Task: estimate the DFT-r2SCAN result for an Al12 Au1 Y4(100) slab (space group Im-3m) (outermost layer Al, subsurface Y$_4$Al$_2$).
Answer: electron work function 3.54 eV